DFT results

- C20H16F8I4O4 (P-1): r2SCAN+rVV10 heat of formation -0.4 eV per atom
- La2MgCoZn (P4/mmm): DFT (r2SCAN) Zn 3d electron count per atom (filled states) 10, normalized first moment of the occupied Zn 3d projected density of states about EF -6.95 eV
- Ta13Nb3 (Amm2): DFT (r2SCAN) density of electronic states at εF 1.28 per eV per atom
- Ca₂AgAu (Amm2, orthorhombic): DFT (r2SCAN) imaginary dielectric function ε2 (interband only) at 3 eV 4.3, imaginary dielectric function ε2 (interband only) at 5 eV 4.1